Relaxed structures from a DFT study of Ru substituting for Ni at the Σ7 (321)[-111] symmetric tilt grain boundary in CsCl-type NiAl

They can include metastable forms and reference structures, such as a clean host or a free molecule. Learned potentials proposed many of the starting structures, and made any amorphous part.

A periodic cell (Al102Ni101Ru), relaxed in r2SCAN with the first 30 atoms held:
204
Lattice="8.267 -6.1864 0 6.6136 6.1864 0 0 0 26.4882" pbc="T T T"
Ni 4.889 -1.065 0.619
Ni 9.85 -1.065 0.619
Al 2.415 -1.02 0.623
Al 7.375 -1.02 0.623
Al 12.336 -1.02 0.623
Ni 6.543 5.121 0.619
Al 7.396 -4.945 1.087
Al 4.09 1.241 1.087
Al 9.05 1.241 1.087
Ni 1.607 1.285 1.193
Ni 6.567 1.285 1.193
Ni 11.527 1.285 1.193
Al 2.444 1.019 24.663
Al 7.404 1.019 24.663
Al 12.364 1.019 24.663
Ni 3.351 -1.249 24.97
Al 5.839 -1.201 24.968
Ni 8.311 -1.249 24.97
Al 10.8 -1.201 24.968
Ni 13.272 -1.249 24.97
Al 7.493 4.985 24.968
Ni 8.145 -5.233 25.117
Ni 4.839 0.953 25.117
Ni 9.799 0.953 25.117
Ni 6.596 -3.211 26.038
Al 9.125 -3.242 26.006
Al 5.818 2.944 26.006
Al 10.779 2.944 26.006
Ni 3.29 2.975 26.038
Ni 8.25 2.975 26.038
Ni 6.429 -2.782 2.064
Ni 11.39 -2.781 2.063
Al 3.994 -2.745 2.137
Al 8.954 -2.742 2.131
Al 5.652 3.441 2.135
Ni 8.087 3.406 2.073
Al 0.772 -0.502 2.795
Ni 3.264 -0.475 2.777
Al 5.73 -0.502 2.795
Ni 8.226 -0.467 2.775
Al 10.688 -0.498 2.794
Ni 13.186 -0.468 2.771
Ni 8.146 -4.512 3.515
Al 2.37 1.673 3.548
Ni 4.837 1.672 3.521
Ni 9.8 1.677 3.529
Al 7.334 1.674 3.562
Al 12.289 1.675 3.551
Al 7.345 -2.286 4.309
Ni 9.835 -2.287 4.346
Al 12.302 -2.285 4.304
Al 8.999 3.896 4.328
Ni 4.885 -2.298 4.356
Ni 6.532 3.901 4.356
Ni 1.58 -0.08 5.074
Al 4.052 -0.085 5.087
Ni 6.535 -0.089 5.07
Al 9.013 -0.071 5.094
Ni 11.498 -0.075 5.067
Al 13.975 -0.072 5.074
Ni 6.526 -4.053 5.847
Al 9.005 -4.065 5.841
Ni 3.22 2.127 5.84
Al 5.693 2.11 5.836
Ni 8.165 2.138 5.888
Al 10.652 2.121 5.868
Ni 3.246 -1.851 6.622
Al 5.717 -1.855 6.636
Ni 8.203 -1.87 6.598
Al 10.676 -1.845 6.607
Ni 4.907 4.333 6.58
Al 7.386 4.352 6.646
Al 7.34 0.342 7.342
Al 12.298 0.372 7.343
Ni 8.141 -5.819 7.36
Ni 4.844 0.331 7.39
Ni 9.82 0.334 7.414
Al 2.374 0.364 7.352
Al 7.35 -3.62 8.145
Al 4.044 2.573 8.095
Ni 6.528 2.568 8.128
Ni 4.881 -3.576 8.206
Ni 9.828 -3.573 8.166
Al 9.019 2.573 8.154
Ni 6.61 -1.424 8.918
Ni 11.544 -1.404 8.861
Al 5.773 4.813 8.909
Al 4.103 -1.381 8.989
Al 9.043 -1.399 8.958
Ni 8.305 4.803 8.988
Al 8.973 -5.406 9.588
Al 5.676 0.726 9.64
Al 10.625 0.733 9.643
Ni 3.154 0.849 9.598
Ni 8.096 0.76 9.594
Ni 13.056 0.77 9.617
Ni 8.219 -3.154 10.422
Al 7.435 3.042 10.427
Ni 9.896 3.027 10.427
Ru 4.909 3.054 10.398
Al 5.749 -3.053 10.505
Al 10.662 -3.039 10.507
Ni 6.661 5.18 11.335
Al 7.477 -1.018 11.448
Al 12.356 -0.994 11.412
Al 2.52 -1.029 11.458
Al 7.386 -4.998 11.746
Ni 1.563 1.2 11.725
Al 9.037 1.202 11.738
Ni 11.525 1.254 11.742
Al 4.072 1.181 11.754
Ni 6.572 1.244 11.753
Ni 5.08 -0.962 11.927
Ni 10.011 -0.938 12.009
Al 4.089 -2.954 12.781
Ni 6.627 -2.985 12.82
Al 9.062 -2.967 12.779
Ni 11.61 -2.967 12.821
Ni 8.265 3.228 12.788
Al 5.78 3.311 12.759
Ni 8.32 -5.102 13.896
Al 2.53 1.039 13.877
Al 7.504 1.013 13.875
Al 12.453 1.008 13.89
Ni 5.024 1.071 13.885
Ni 9.99 1.054 13.887
Al 7.462 4.963 14.323
Ni 3.325 -1.285 14.423
Al 10.789 -1.255 14.377
Al 5.818 -1.242 14.352
Ni 8.305 -1.295 14.456
Ni 13.269 -1.281 14.523
Ni 6.779 -3.399 15.342
Ni 3.474 2.777 15.344
Ni 8.44 2.786 15.307
Al 9.217 -3.435 15.411
Al 10.874 2.744 15.395
Al 5.915 2.752 15.38
Ni 1.686 0.477 16.027
Al 4.181 0.498 16.047
Ni 6.65 0.476 16.029
Al 9.143 0.505 16.054
Ni 11.609 0.476 16.054
Al 14.103 0.507 16.067
Al 2.578 -1.67 16.801
Ni 5.07 -1.673 16.785
Al 7.539 -1.666 16.817
Ni 10.032 -1.67 16.797
Al 12.497 -1.675 16.836
Ni 6.728 4.512 16.786
Al 5.871 -3.892 17.583
Ni 8.334 -3.888 17.628
Al 2.566 2.288 17.582
Ni 5.036 2.292 17.613
Al 7.529 2.292 17.566
Ni 9.994 2.298 17.617
Al 0.901 0.083 18.344
Ni 3.379 0.082 18.322
Al 5.86 0.082 18.345
Ni 8.337 0.088 18.326
Ni 13.294 0.089 18.334
Al 10.817 0.085 18.357
Al 4.215 -2.11 19.115
Ni 6.692 -2.123 19.119
Al 9.174 -2.109 19.12
Ni 11.648 -2.124 19.122
Al 5.868 4.075 19.114
Ni 8.344 4.062 19.104
Al 7.499 -4.334 19.896
Ni 9.969 -4.317 19.864
Al 4.193 1.85 19.888
Ni 6.663 1.871 19.857
Al 9.153 1.854 19.889
Ni 11.625 1.872 19.87
Al 2.584 -0.354 20.596
Al 7.544 -0.35 20.599
Al 12.504 -0.353 20.604
Ni 6.731 5.845 20.65
Ni 5.079 -0.343 20.652
Ni 10.036 -0.34 20.657
Al 5.865 -2.559 21.402
Ni 8.346 -2.596 21.446
Al 10.824 -2.561 21.402
Ni 5.04 3.588 21.442
Al 7.519 3.627 21.395
Ni 10 3.588 21.442
Ni 6.61 -4.76 22.167
Al 9.13 -4.793 22.222
Ni 3.303 1.425 22.162
Al 5.824 1.395 22.218
Ni 8.264 1.427 22.162
Al 10.783 1.394 22.224
Ni 1.836 -0.783 22.846
Ni 6.796 -0.779 22.848
Ni 11.757 -0.783 22.849
Al 4.257 -0.728 22.881
Al 9.217 -0.727 22.884
Al 5.911 5.457 22.88
Al 7.479 -3.128 23.734
Ni 4.994 -3.03 23.663
Ni 9.955 -3.03 23.663
Al 4.173 3.057 23.732
Al 9.132 3.059 23.733
Ni 6.648 3.157 23.66

A periodic cell (Al102Ni101Ru), relaxed in r2SCAN with the first 30 atoms held:
204
Lattice="8.267 -6.1864 0 6.6136 6.1864 0 0 0 26.4882" pbc="T T T"
Ni 4.889 -1.065 0.619
Ni 9.85 -1.065 0.619
Al 2.415 -1.02 0.623
Al 7.375 -1.02 0.623
Al 12.336 -1.02 0.623
Ni 6.543 5.121 0.619
Al 7.396 -4.945 1.087
Al 4.09 1.241 1.087
Al 9.05 1.241 1.087
Ni 1.607 1.285 1.193
Ni 6.567 1.285 1.193
Ni 11.527 1.285 1.193
Al 2.444 1.019 24.663
Al 7.404 1.019 24.663
Al 12.364 1.019 24.663
Ni 3.351 -1.249 24.97
Al 5.839 -1.201 24.968
Ni 8.311 -1.249 24.97
Al 10.8 -1.201 24.968
Ni 13.272 -1.249 24.97
Al 7.493 4.985 24.968
Ni 8.145 -5.233 25.117
Ni 4.839 0.953 25.117
Ni 9.799 0.953 25.117
Ni 6.596 -3.211 26.038
Al 9.125 -3.242 26.006
Al 5.818 2.944 26.006
Al 10.779 2.944 26.006
Ni 3.29 2.975 26.038
Ni 8.25 2.975 26.038
Ni 6.434 -2.784 2.066
Ni 11.395 -2.784 2.07
Al 3.999 -2.748 2.133
Al 8.961 -2.748 2.135
Al 5.653 3.438 2.137
Ni 8.087 3.401 2.066
Al 0.772 -0.51 2.794
Ni 3.267 -0.477 2.777
Al 5.732 -0.506 2.794
Ni 8.227 -0.474 2.772
Al 10.693 -0.509 2.796
Ni 13.188 -0.478 2.776
Ni 8.149 -4.522 3.519
Ni 4.844 1.667 3.528
Ni 9.807 1.666 3.52
Al 12.297 1.664 3.55
Al 2.377 1.665 3.553
Al 7.337 1.666 3.553
Ni 4.891 -2.305 4.347
Al 7.352 -2.297 4.312
Al 12.314 -2.298 4.32
Al 9.008 3.887 4.316
Ni 9.847 -2.303 4.358
Ni 6.548 3.879 4.359
Ni 1.586 -0.101 5.066
Al 4.063 -0.093 5.088
Ni 6.546 -0.093 5.068
Al 9.02 -0.09 5.079
Ni 11.507 -0.093 5.073
Al 13.982 -0.094 5.084
Ni 6.537 -4.074 5.847
Al 9.013 -4.088 5.842
Al 10.669 2.109 5.85
Ni 3.233 2.112 5.856
Al 5.707 2.103 5.856
Ni 8.191 2.119 5.854
Ni 3.254 -1.879 6.607
Al 5.73 -1.865 6.617
Ni 8.223 -1.883 6.599
Al 10.695 -1.859 6.628
Ni 4.91 4.317 6.612
Al 7.384 4.323 6.643
Al 2.382 0.33 7.338
Al 7.351 0.343 7.347
Al 12.307 0.346 7.35
Ni 8.157 -5.852 7.378
Ni 4.856 0.325 7.395
Ni 9.812 0.345 7.362
Al 7.369 -3.644 8.141
Ni 9.853 -3.619 8.148
Al 4.068 2.545 8.139
Al 9.02 2.547 8.146
Ni 4.894 -3.594 8.179
Ni 6.531 2.579 8.178
Ni 6.618 -1.447 8.875
Al 9.076 -1.421 8.928
Ni 11.578 -1.439 8.921
Al 4.109 -1.415 8.96
Al 5.772 4.783 8.965
Ni 8.277 4.753 8.956
Al 8.983 -5.432 9.604
Ni 3.146 0.743 9.583
Al 5.693 0.709 9.63
Ni 8.128 0.715 9.621
Al 10.64 0.748 9.59
Ni 13.066 0.755 9.616
Al 10.733 -3.162 10.418
Ni 8.243 -3.14 10.412
Ni 4.963 3.021 10.402
Al 7.442 3.038 10.441
Ni 9.905 3.013 10.416
Al 5.757 -3.074 10.488
Ni 9.982 -1.01 11.313
Al 2.562 -1.037 11.442
Al 7.433 -1.019 11.369
Al 12.433 -1.017 11.393
Ni 6.754 5.215 11.426
Al 7.399 -4.983 11.737
Ni 1.594 1.222 11.736
Al 4.104 1.175 11.712
Ni 6.579 1.245 11.743
Ni 11.518 1.217 11.721
Al 9.063 1.173 11.754
Ni 5.086 -0.964 11.934
Al 9.084 -2.851 12.726
Al 5.819 3.326 12.722
Al 4.119 -2.966 12.764
Ni 6.672 -2.951 12.811
Ru 11.603 -2.954 12.813
Ni 8.282 3.226 12.779
Ni 8.325 -5.049 13.88
Al 2.544 1.032 13.876
Al 7.5 1.036 13.885
Ni 5.031 1.102 13.874
Ni 9.981 1.116 13.906
Al 12.454 1.053 13.882
Al 5.813 -1.218 14.346
Al 7.452 5 14.285
Ni 3.323 -1.28 14.397
Al 10.757 -1.179 14.367
Ni 8.285 -1.259 14.523
Ni 13.241 -1.271 14.478
Ni 6.781 -3.367 15.338
Ni 8.42 2.828 15.312
Al 9.236 -3.394 15.37
Ni 3.467 2.777 15.387
Al 5.898 2.782 15.363
Al 10.867 2.786 15.4
Ni 1.67 0.506 16.021
Al 4.172 0.511 16.043
Ni 6.627 0.507 16.035
Ni 11.594 0.518 16.047
Al 14.088 0.529 16.04
Al 9.128 0.537 16.061
Al 2.567 -1.638 16.795
Ni 5.065 -1.647 16.791
Al 7.526 -1.64 16.835
Ni 10.013 -1.644 16.807
Al 12.485 -1.641 16.823
Ni 6.714 4.546 16.756
Al 5.865 -3.87 17.581
Ni 8.331 -3.866 17.609
Al 2.553 2.308 17.588
Ni 5.024 2.315 17.603
Al 7.513 2.323 17.56
Ni 9.981 2.325 17.615
Al 0.89 0.1 18.337
Ni 3.368 0.098 18.322
Ni 8.326 0.117 18.331
Ni 13.291 0.114 18.324
Al 5.849 0.104 18.35
Al 10.811 0.11 18.354
Al 4.207 -2.092 19.116
Ni 6.684 -2.106 19.124
Al 9.166 -2.089 19.122
Ni 11.64 -2.103 19.116
Al 5.861 4.097 19.103
Ni 8.339 4.08 19.1
Ni 6.659 1.892 19.848
Al 7.497 -4.318 19.89
Ni 9.963 -4.302 19.86
Al 4.189 1.869 19.883
Al 9.149 1.875 19.89
Ni 11.622 1.89 19.87
Al 2.578 -0.34 20.596
Al 7.538 -0.333 20.602
Al 12.501 -0.337 20.598
Ni 6.728 5.859 20.646
Ni 5.07 -0.328 20.655
Ni 10.032 -0.321 20.658
Ni 8.343 -2.584 21.442
Al 5.862 -2.545 21.405
Al 10.821 -2.546 21.399
Ni 5.037 3.603 21.437
Al 7.515 3.641 21.393
Ni 9.999 3.602 21.448
Ni 6.607 -4.751 22.165
Al 9.128 -4.783 22.217
Ni 3.301 1.438 22.157
Al 5.823 1.408 22.211
Ni 8.264 1.44 22.161
Al 10.782 1.405 22.222
Ni 1.834 -0.773 22.847
Ni 11.755 -0.772 22.849
Ni 6.794 -0.767 22.85
Al 4.256 -0.713 22.886
Al 9.215 -0.717 22.884
Al 5.91 5.466 22.88
Al 7.478 -3.124 23.733
Ni 4.993 -3.026 23.664
Ni 9.954 -3.026 23.66
Al 4.172 3.062 23.73
Al 9.13 3.063 23.734
Ni 6.647 3.161 23.659

A periodic cell (Al102Ni101Ru), relaxed in r2SCAN with the first 30 atoms held:
204
Lattice="8.267 -6.1864 0 6.6136 6.1864 0 0 0 26.4882" pbc="T T T"
Ni 4.889 -1.065 0.619
Ni 9.85 -1.065 0.619
Al 2.415 -1.02 0.623
Al 7.375 -1.02 0.623
Al 12.336 -1.02 0.623
Ni 6.543 5.121 0.619
Al 7.396 -4.945 1.087
Al 4.09 1.241 1.087
Al 9.05 1.241 1.087
Ni 1.607 1.285 1.193
Ni 6.567 1.285 1.193
Ni 11.527 1.285 1.193
Al 2.444 1.019 24.663
Al 7.404 1.019 24.663
Al 12.364 1.019 24.663
Ni 3.351 -1.249 24.97
Al 5.839 -1.201 24.968
Ni 8.311 -1.249 24.97
Al 10.8 -1.201 24.968
Ni 13.272 -1.249 24.97
Al 7.493 4.985 24.968
Ni 8.145 -5.233 25.117
Ni 4.839 0.953 25.117
Ni 9.799 0.953 25.117
Ni 6.596 -3.211 26.038
Al 9.125 -3.242 26.006
Al 5.818 2.944 26.006
Al 10.779 2.944 26.006
Ni 3.29 2.975 26.038
Ni 8.25 2.975 26.038
Ni 6.433 -2.784 2.063
Ni 11.392 -2.783 2.066
Al 3.997 -2.748 2.137
Al 8.957 -2.747 2.13
Al 5.652 3.438 2.135
Ni 8.087 3.401 2.072
Al 0.771 -0.51 2.792
Ni 3.266 -0.478 2.777
Al 5.731 -0.508 2.797
Ni 8.229 -0.475 2.772
Al 10.69 -0.504 2.792
Ni 13.185 -0.472 2.767
Ni 8.149 -4.519 3.514
Al 2.375 1.666 3.547
Ni 4.84 1.666 3.521
Ni 9.802 1.669 3.53
Al 12.293 1.669 3.549
Al 7.334 1.663 3.557
Al 7.348 -2.295 4.31
Ni 9.844 -2.299 4.344
Al 12.309 -2.294 4.308
Al 9.005 3.889 4.322
Ni 4.889 -2.307 4.36
Ni 6.537 3.881 4.358
Ni 1.58 -0.091 5.06
Al 4.058 -0.094 5.09
Ni 6.54 -0.099 5.077
Al 9.017 -0.088 5.088
Ni 11.498 -0.085 5.064
Al 13.973 -0.089 5.068
Ni 6.531 -4.066 5.845
Al 9.009 -4.076 5.835
Ni 3.223 2.12 5.845
Al 5.699 2.095 5.843
Ni 8.189 2.115 5.863
Al 10.665 2.109 5.863
Ni 3.246 -1.873 6.619
Al 5.723 -1.864 6.642
Ni 8.215 -1.881 6.593
Al 10.687 -1.855 6.609
Ni 4.911 4.309 6.589
Al 7.385 4.329 6.63
Ni 8.145 -5.837 7.338
Al 2.374 0.342 7.328
Al 7.34 0.329 7.346
Al 12.302 0.349 7.343
Ni 4.834 0.332 7.406
Ni 9.814 0.331 7.398
Al 7.358 -3.635 8.135
Al 9.029 2.544 8.145
Al 4.07 2.558 8.133
Ni 6.544 2.56 8.139
Ni 4.889 -3.603 8.203
Ni 9.849 -3.587 8.154
Ni 6.622 -1.444 8.936
Ni 11.567 -1.445 8.87
Ni 8.278 4.744 8.941
Al 5.758 4.772 8.903
Al 4.11 -1.406 8.977
Al 9.058 -1.415 8.952
Al 8.965 -5.433 9.538
Ni 3.171 0.784 9.541
Al 5.68 0.728 9.632
Ni 8.101 0.744 9.6
Al 10.633 0.705 9.645
Ni 13.059 0.743 9.618
Ni 8.202 -3.157 10.403
Al 7.437 3.013 10.413
Ni 9.912 3.011 10.415
Ni 4.968 3.061 10.413
Al 5.759 -3.084 10.497
Al 10.714 -3.055 10.48
Ni 6.651 5.146 11.227
Al 2.537 -1.069 11.426
Al 7.501 -1.021 11.43
Al 12.38 -1.024 11.362
Ru 1.593 1.184 11.736
Al 4.094 1.199 11.724
Ni 6.561 1.249 11.747
Al 9.046 1.208 11.738
Ni 11.537 1.246 11.75
Al 7.379 -5.035 11.766
Ni 5.115 -0.97 11.829
Ni 10.036 -0.929 11.949
Al 5.784 3.342 12.725
Ni 6.631 -2.982 12.821
Al 4.096 -2.94 12.774
Al 9.067 -2.92 12.78
Ni 11.628 -2.948 12.818
Ni 8.252 3.229 12.78
Al 7.507 1.04 13.877
Al 12.447 1.035 13.91
Al 2.559 1.061 13.922
Ni 5.043 1.115 13.871
Ni 9.989 1.069 13.886
Ni 8.282 -4.998 13.954
Al 5.805 -1.214 14.323
Al 7.446 5.042 14.252
Ni 3.317 -1.287 14.448
Ni 8.295 -1.268 14.444
Al 10.781 -1.229 14.366
Ni 13.247 -1.283 14.513
Ni 8.432 2.825 15.297
Ni 6.764 -3.363 15.358
Al 9.218 -3.39 15.428
Ni 3.476 2.801 15.358
Al 5.919 2.781 15.371
Al 10.868 2.76 15.397
Ni 1.678 0.503 16.047
Al 4.188 0.514 16.046
Ni 6.649 0.499 16.026
Al 9.136 0.531 16.053
Ni 11.591 0.488 16.061
Al 14.087 0.526 16.075
Ni 5.08 -1.661 16.781
Al 12.499 -1.652 16.842
Al 2.578 -1.647 16.806
Al 7.54 -1.638 16.823
Ni 10.033 -1.644 16.812
Ni 6.731 4.541 16.769
Al 5.865 -3.877 17.589
Ni 8.336 -3.864 17.638
Al 2.567 2.307 17.591
Ni 5.034 2.312 17.611
Al 7.524 2.316 17.56
Ni 9.985 2.318 17.619
Ni 3.382 0.097 18.324
Al 5.86 0.1 18.342
Ni 8.334 0.114 18.326
Ni 13.294 0.11 18.341
Al 0.899 0.099 18.352
Al 10.816 0.106 18.365
Al 4.215 -2.095 19.115
Ni 6.691 -2.107 19.121
Al 9.174 -2.089 19.126
Ni 11.651 -2.107 19.127
Al 5.87 4.093 19.11
Ni 8.345 4.077 19.105
Al 7.498 -4.318 19.902
Ni 9.967 -4.299 19.87
Al 4.194 1.865 19.888
Ni 6.664 1.888 19.852
Al 9.152 1.869 19.892
Ni 11.624 1.888 19.877
Al 2.583 -0.342 20.597
Ni 5.075 -0.328 20.649
Al 7.542 -0.336 20.6
Al 12.504 -0.339 20.608
Ni 10.036 -0.326 20.662
Ni 6.73 5.857 20.652
Ni 8.346 -2.584 21.448
Al 5.865 -2.546 21.405
Al 10.824 -2.548 21.406
Ni 5.04 3.599 21.44
Al 7.518 3.637 21.395
Ni 10.002 3.599 21.445
Ni 6.609 -4.751 22.172
Al 9.13 -4.785 22.223
Ni 3.303 1.435 22.161
Al 5.825 1.405 22.214
Ni 8.264 1.437 22.162
Al 10.783 1.404 22.225
Ni 1.836 -0.776 22.846
Ni 6.796 -0.77 22.849
Ni 11.757 -0.773 22.853
Al 4.258 -0.717 22.883
Al 9.217 -0.717 22.887
Al 5.912 5.465 22.883
Al 7.479 -3.123 23.735
Ni 4.993 -3.025 23.664
Ni 9.955 -3.027 23.663
Al 4.173 3.061 23.732
Al 9.131 3.063 23.734
Ni 6.648 3.16 23.659

A periodic cell (Al102Ni101Ru), relaxed in r2SCAN with the first 30 atoms held:
204
Lattice="8.267 -6.1864 0 6.6136 6.1864 0 0 0 26.4882" pbc="T T T"
Ni 4.889 -1.065 0.619
Ni 9.85 -1.065 0.619
Al 2.415 -1.02 0.623
Al 7.375 -1.02 0.623
Al 12.336 -1.02 0.623
Ni 6.543 5.121 0.619
Al 7.396 -4.945 1.087
Al 4.09 1.241 1.087
Al 9.05 1.241 1.087
Ni 1.607 1.285 1.193
Ni 6.567 1.285 1.193
Ni 11.527 1.285 1.193
Al 2.444 1.019 24.663
Al 7.404 1.019 24.663
Al 12.364 1.019 24.663
Ni 3.351 -1.249 24.97
Al 5.839 -1.201 24.968
Ni 8.311 -1.249 24.97
Al 10.8 -1.201 24.968
Ni 13.272 -1.249 24.97
Al 7.493 4.985 24.968
Ni 8.145 -5.233 25.117
Ni 4.839 0.953 25.117
Ni 9.799 0.953 25.117
Ni 6.596 -3.211 26.038
Al 9.125 -3.242 26.006
Al 5.818 2.944 26.006
Al 10.779 2.944 26.006
Ni 3.29 2.975 26.038
Ni 8.25 2.975 26.038
Ni 6.429 -2.782 2.068
Ni 11.389 -2.783 2.069
Al 3.993 -2.745 2.134
Al 8.955 -2.745 2.136
Al 5.646 3.439 2.135
Ni 8.082 3.402 2.066
Al 0.766 -0.505 2.794
Ni 3.262 -0.472 2.775
Al 5.726 -0.503 2.796
Ni 8.222 -0.471 2.772
Al 10.686 -0.506 2.795
Ni 13.182 -0.474 2.775
Ni 8.14 -4.516 3.522
Ni 4.836 1.672 3.529
Ni 9.797 1.669 3.521
Al 2.368 1.669 3.555
Al 7.328 1.669 3.554
Al 12.287 1.669 3.552
Al 7.341 -2.289 4.315
Al 12.302 -2.292 4.317
Al 8.995 3.893 4.314
Ni 4.874 -2.297 4.355
Ni 9.836 -2.298 4.36
Ni 6.533 3.885 4.354
Ni 1.571 -0.092 5.066
Al 4.049 -0.084 5.089
Ni 6.531 -0.082 5.072
Al 9.007 -0.084 5.083
Ni 11.493 -0.087 5.067
Al 13.969 -0.087 5.087
Al 8.996 -4.081 5.845
Ni 6.521 -4.065 5.85
Ni 3.217 2.124 5.858
Al 5.693 2.114 5.863
Ni 8.174 2.123 5.855
Al 10.652 2.111 5.85
Ni 3.241 -1.877 6.603
Al 5.713 -1.852 6.621
Ni 8.205 -1.87 6.605
Al 10.676 -1.849 6.634
Ni 4.889 4.323 6.604
Al 7.364 4.329 6.633
Al 2.365 0.343 7.336
Al 12.282 0.353 7.342
Ni 8.136 -5.849 7.391
Ni 4.834 0.34 7.397
Ni 9.787 0.349 7.376
Al 7.327 0.356 7.351
Al 7.35 -3.629 8.139
Ni 9.824 -3.607 8.149
Al 4.046 2.56 8.139
Al 8.999 2.557 8.147
Ni 4.871 -3.585 8.177
Ni 6.523 2.603 8.202
Ni 6.597 -1.435 8.883
Ni 11.557 -1.417 8.935
Ni 8.256 4.756 8.909
Al 4.082 -1.402 8.959
Al 9.05 -1.4 8.951
Al 5.734 4.794 8.961
Al 8.956 -5.457 9.621
Al 5.659 0.721 9.631
Ni 3.115 0.758 9.586
Ni 8.086 0.758 9.619
Al 10.609 0.758 9.598
Ni 13.033 0.791 9.589
Ni 8.224 -3.143 10.409
Al 10.703 -3.138 10.403
Ni 4.922 3.023 10.405
Ni 9.867 3.033 10.418
Al 5.728 -3.059 10.487
Al 7.387 3.136 10.499
Al 2.502 -1.018 11.432
Al 7.415 -1.016 11.372
Ni 9.981 -1 11.415
Al 12.442 -1.017 11.401
Al 7.374 -4.979 11.714
Al 4.074 1.203 11.714
Al 9.035 1.19 11.74
Ni 11.499 1.22 11.714
Ni 1.583 1.25 11.718
Ni 6.565 1.254 11.729
Ni 6.718 5.233 11.931
Ni 5.06 -0.946 11.954
Al 9.064 -2.884 12.73
Ni 11.529 -2.933 12.679
Al 4.095 -2.961 12.759
Ni 6.643 -2.96 12.796
Al 5.704 3.233 12.784
Ni 8.262 3.206 12.812
Al 2.533 0.998 13.832
Ni 5.048 1.028 13.85
Ni 8.319 -5.115 13.857
Al 7.498 1.025 13.88
Ni 9.979 1.098 13.882
Al 12.458 1.053 13.863
Al 10.771 -1.196 14.262
Al 7.481 4.955 14.347
Ni 3.349 -1.295 14.421
Al 5.833 -1.251 14.355
Ni 13.27 -1.246 14.424
Ni 8.306 -1.267 14.481
Ni 6.79 -3.396 15.333
Ru 3.467 2.807 15.284
Ni 8.447 2.794 15.341
Al 9.206 -3.422 15.374
Al 5.954 2.749 15.4
Al 10.886 2.764 15.395
Ni 1.724 0.512 16.018
Al 4.209 0.501 16.039
Ni 6.674 0.469 16.045
Ni 11.619 0.491 16.016
Al 14.121 0.518 16.046
Al 9.158 0.517 16.051
Al 2.604 -1.652 16.806
Ni 5.091 -1.661 16.788
Al 7.554 -1.671 16.824
Ni 10.05 -1.647 16.778
Al 12.535 -1.639 16.823
Ni 6.772 4.544 16.782
Al 5.881 -3.89 17.576
Ni 8.337 -3.886 17.621
Al 2.57 2.306 17.584
Ni 5.045 2.297 17.632
Al 7.541 2.298 17.582
Ni 10.005 2.311 17.615
Al 0.921 0.097 18.343
Ni 3.399 0.088 18.331
Ni 8.37 0.075 18.313
Al 10.841 0.094 18.344
Ni 13.32 0.095 18.328
Al 5.881 0.089 18.352
Al 4.228 -2.104 19.116
Ni 6.702 -2.119 19.12
Al 9.19 -2.104 19.114
Ni 11.672 -2.114 19.123
Al 5.887 4.088 19.113
Ni 8.361 4.073 19.112
Al 7.511 -4.327 19.895
Ni 9.983 -4.305 19.857
Al 4.202 1.859 19.895
Ni 6.661 1.885 19.858
Al 9.159 1.857 19.886
Ni 11.633 1.879 19.862
Al 2.594 -0.344 20.6
Al 7.554 -0.343 20.596
Ni 10.047 -0.333 20.649
Al 12.516 -0.343 20.6
Ni 5.088 -0.337 20.654
Ni 6.745 5.852 20.651
Al 5.871 -2.554 21.402
Ni 8.353 -2.589 21.443
Al 10.83 -2.553 21.401
Ni 5.043 3.6 21.447
Al 7.524 3.633 21.398
Ni 10.005 3.596 21.439
Ni 6.615 -4.755 22.167
Al 9.137 -4.785 22.218
Ni 3.309 1.432 22.162
Al 5.83 1.401 22.217
Ni 8.267 1.434 22.159
Al 10.789 1.4 22.217
Ni 1.84 -0.776 22.848
Ni 6.801 -0.776 22.848
Ni 11.761 -0.778 22.847
Al 4.262 -0.722 22.883
Al 9.221 -0.719 22.882
Al 5.916 5.465 22.881
Al 7.482 -3.125 23.733
Ni 4.995 -3.028 23.663
Ni 9.957 -3.027 23.662
Al 4.175 3.06 23.733
Al 9.134 3.06 23.732
Ni 6.651 3.159 23.66
